## Sn$_{2}$Sr$_{2}$AsP (space group #6)
r2SCAN results
mean atomic volume: 29.1 Å3/atom